DFT results

| Crystal | Space group | Case | Functional | Remark | Result |
|---|---|---|---|---|---|
| amorphous In-Ga-Zn oxide (In:Ga:Zn = 2:2:1) | - | O atom (bonded to 1 In and 2 Ga; 3.84 Å from the defect) at interstitial H (charge -1; as H on metal; nearest metals In at 1.7 Å, Ga at 2.5 Å, Ga at 2.6 Å, Zn at 3.2 Å and Ga at 3.3 Å) | HSE06 on r2SCAN geometries | such values missed their lab check; a learned potential made the glass; usually not the lowest form at this charge; includes a lasting rearrangement of the glass | oxygen-17 quadrupolar coupling C_Q 5.63 MHz |
| gas-phase dissociative ionization e⁻ + HfH(NMe2)2 → HfH(NMe2) + NMe2⁺ + 2 e⁻ | - | - | ωB97M-V//ωB97X-D3(BJ) | not checked against measurements; the spin-orbit correction may lower a closed shell slightly too much; a ground state's spin is unsure; the ion is taken intact, though it has a lower isomer | thermodynamic threshold energy at 0 K 12.75 eV |
| non-crystalline In-Zn oxide of metal composition In:Zn = 2:1 | - | In atom (neighbours O at 2.05, 2.12, 2.15 and 2.35 Å; nearest metal In at 3.25 Å; 1.46 Å from the defect) with the most spin in its sphere at an O vacancy (charge +1; the missing O was bonded to 3 In; nearest metals In at 1.5 Å, In at 1.9 Å, In at 3.4 Å, Zn at 3.5 Å and In at 3.5 Å) | r²SCAN | not checked against measurements; a learned potential made the glass; it may ionize in a larger cell; this method's Ga and In couplings were 30 to 70% too small in two measured radicals; the isotropic part lacks core polarization; this form is never the stable one in HSE06 | isotropic part of the ¹¹⁵In hyperfine tensor 2166 MHz; weakest principal hyperfine coupling to the indium-115 nucleus 2091 MHz; principal value of A(¹¹⁵In) with the second-largest magnitude 2095 MHz; strongest principal hyperfine coupling to the indium-115 nucleus 2311 MHz |
| t-Hf0.5Zr0.5O2 (101) slab in vacuum (P42/nmc, 3 cation layers) | - | indexed on a 3.6 × 3.6 × 5.2 Å cell, Hf and Zr in alternate planes, bare | r2SCAN+rVV10 | not checked against measurements; it may have no barrier to the lower form; only metastable | diagonal component of the surface stress tensor along the 7.16 Å cell edge (tension positive) 5.82 N/m; transverse surface stress (90° to the 7.16 Å cell axis, tensile > 0) 4.92 N/m; magnitude of the surface shear stress along the 7.16 Å cell edge 0.15 N/m |
| orthorhombic V3CAs | Cmcm | r2SCAN structure, axes a < c < b | r2SCAN with spin–orbit coupling | - | a-axis ρ₀λ figure of merit in the constant-mean-free-path approximation 10.9 ×10⁻¹⁶ Ω m²; product of bulk resistivity and electron mean free path for current along b, with constant mean free path 17.5 ×10⁻¹⁶ Ω m²; ρλ along the c axis at constant λ 11.3 ×10⁻¹⁶ Ω m²; ρ·λ (constant-MFP model, with ρ taken as 3/Tr σ) 12.6 ×10⁻¹⁶ Ω m² |
| antipolar orthorhombic HfO2 (space group Pbca) in which tantalum substitutes for 3.12% of the cations and nitrogen for 1.56% of the anions | - | stress-free, one quasi-random Hf31TaO63N cell | PBEsol | not checked against measurements | energy above the polar orthorhombic phase (Pca2_1) -15.9 meV per formula unit |
| interstitial O in amorphous In-Ga oxide (In:Ga = 1:2) | - | at a site where it rests at charge 0 as a peroxide ion, with O bonded to Ga at 1.90 Å, Ga at 2.05 Å, and O bonded to Ga at 1.97 Å, Ga at 2.01 Å | r²SCAN | a learned potential made the glass; not checked against measurements, and a related check on crystals missed; a single hole may be bound too weakly; one site in one model | (−/2−) defect level below the bottom of the conduction band 1.35 eV; (−/2−) defect level above the top of the valence band 0.64 eV |
| bare W(110) slab | - | tetrakis(dimethylamido)hafnium adsorbed on a full inhibitor layer of 1,2,4-triazole (bound by triazole → C2H3N3*; 2.7 per nm²), less one molecule per cell,, 1.48 nm² cell | r2SCAN+rVV10 | not checked against measurements | energy change on adsorption of the intact molecule (negative if bound) -2.05 eV |
| GaN (wurtzite), Ca content 8.33% and Si content 8.33% of cation sites | - | (0001) film at -2% biaxial strain, one quasi-random Ga40Ca4Si4N48 cell | LDA | not checked against measurements | piezoelectrically stiffened longitudinal sound velocity along the c axis 8.15 km s⁻¹ |
| AlH3 adsorbate on the Al/Sc-terminated Al3Sc(111) facet | - | - | r2SCAN+rVV10//rev-vdW-DF2 | the same calculation in rev-vdW-DF2 missed its lab check; some starts fell apart, so it may be short-lived | energy of adsorption (negative = exothermic) -2.12 eV; formation energy from bulk Al and gaseous H2 -0.57 eV |
| tetragonal Al2Cu | I4/mcm | (211) facet, outer planes as cut: Al/Al/Al/Al at depths of 0.0/0.3/0.4/0.7 Å, axes: 6.0 × 6.0 × 4.9 Å | rev-vdW-DF2 | not checked against measurements | work function Φ 4.31 eV |
| zinc blende AlN with Zn on 4.17% of the cation sites and V on 2.08% of the cation sites | - | stress-free, one quasi-random Al45Zn2VN48 cell | PBEsol | not checked against measurements | energy relative to the wurtzite-type (B4) structure 49.8 meV per formula unit |
| Mo(NH)F3 adsorbed on Mo/N-terminated β-Mo2N(001) | - | - | r2SCAN+rVV10//rev-vdW-DF2 | the same calculation in rev-vdW-DF2 missed its lab check | formation energy w.r.t. Mo(s) + HF(g) + NH3(g) + H2(g) -5.22 eV |
| TMGa on the bare TiN(100) surface | - | coverage 0.86 per nm², intact | vdW-DF2 | the same calculation in r2SCAN+rVV10 missed its lab check | adsorption energy, defined as E(adsorbate/surface) − E(surface) − E(free adsorbate) -0.80 eV |
| GaAs | - | Bi_As, neutral, 1e20 defects/cm³ | r2SCAN + T-matrix and Boltzmann transport | this method missed its lab check | κ_lat(200 K) 33.3 W/mK; κ_lat(400 K) 18.9 W/mK; κ_lat(600 K) 13.2 W/mK |
| amorphous Ga-Zn oxide (Ga:Zn = 1:1) | - | O atom (neighbours Ga at 1.87 Å (which has 4 O), Ga at 1.89 Å (3 O), Ga at 1.93 Å (4 O); 2.81 Å from the defect) at an O vacancy (charge +1; the missing O was bonded to 2 Ga and 1 Zn; nearest metals Ga at 1.8 Å, Zn at 2.1 Å, Ga at 2.6 Å, Zn at 3.2 Å and Ga at 3.5 Å) | HSE06 on r2SCAN geometries | a learned potential made the glass; this form is never the stable one in HSE06 | spin-up minus spin-down s-electron count in the atomic PAW sphere 0.007 electrons; p-projected spin density integrated over the atomic PAW sphere 0.038 electrons |
| (110)-oriented silicon with hydrogen surface termination outside the reaction site | - | band of the P-H stretch of PH2 bonded to Si (2 modes per cell) at the reacting site after the step PH3(g) → PH2* + H* (at two bonded surface atoms (bare Si and bare Si)), 1.3 nm² cell | rev-vdW-DF2 | the product may have lower forms | average bond length for the stretching mode 1.432 Å |
| Si-O bond breaking by OH⁻(aq) in SiO2 modeled as a SiF3-OSi(OH)F2 cluster | - | 3 further explicit waters, etchant at 1 mol/L, associative path | LC-ωPBE-D3(BJ)/SMD//B3LYP-D4 | this method missed its lab check | Gibbs energy of the fourth transition state relative to the separated reactants (Si-O breaks and 3 H transfers, 25 °C) -40.7 kJ/mol; G(product complex) − G(separated reactants) at 25 °C -88.9 kJ/mol |
| clean (-111) surface of monoclinic HfO2 | - | ordered monolayer of the phosphonic acid C6H6F9O3P (R-PO(OH)2 → RPO3H* + H*, R = 1H,1H,2H,2H-perfluorohexyl, H* on a surface anion), 3.44 molecules per nm², 3 per cell | r2SCAN+rVV10 on rev-vdW-DF2 geometries | not checked against measurements | grafting energy per molecule from the vapour onto the ungrafted surface (favourable when negative) -4.00 eV |
| GaN(0001) with three F for every four top Ga atoms and adsorbed TiCl4 | - | coverage 0.95 per nm², intact | r2SCAN+rVV10 | partly dissociated, with a bond stretched by over 18%; the slab has an unscreened polarization field; a bond of the surface opens | E_def(surface) 2.30 eV; adsorbate preparation energy 1.96 eV; adsorbate-slab interaction energy, excluding deformation energies -6.69 eV; Ec^nl contribution to E_ads -0.48 eV; ΔE_ZPE on adsorption 0.03 eV; highest adsorbate harmonic frequency 487 cm-1 |
| GeMe4 adsorbed on α-cristobalite SiO2(101) with 4.9 single silanols per nm² | - | coverage 0.61 per nm², intact | HSE06-D3//r2SCAN+rVV10 | the same calculation in r2SCAN+rVV10 missed its lab check | adsorption energy, defined as E(adsorbate/surface) − E(surface) − E(free adsorbate) -0.51 eV |
| RuCl2(CO)2 adsorbed on Ru(0001) with an I precoverage of 4.9 nm⁻² | - | 1.02 nm² cell | rev-vdW-DF2 | - | net QTAIM charge on the adsorbate -0.53 e; ΔΦ (after minus before adsorption) 0.48 eV; largest harmonic frequency of the adsorbed species 2000 cm-1 |
| ZnO | - | diffusion of interstitial Sn, path: the lowest for long-range travel within one plane, charge +2 | PBEsol | a rival form or path lies close; not checked against measurements | volume of migration, defined as +∂Em/∂p -2.2 Å^3; strain derivative of the migration barrier for biaxial strain in the (001) plane (tensile positive) 43 meV/%; min. dE_m/dε over orientations (uniaxial stress ∥ [100], tensile ε > 0) -1 meV/%; maximum strain derivative of the migration barrier over orientations, uniaxial stress along [100] (tensile strain positive) 36 meV/% |
| VF3⁺ formation from gas-phase VOF3 (e⁻ + VOF3 → VF3⁺ + O + 2e⁻) | - | - | PBE0-D3(BJ)//ωB97X-D3(BJ) | not checked against measurements | thermodynamic threshold energy at 0 K 15.42 eV |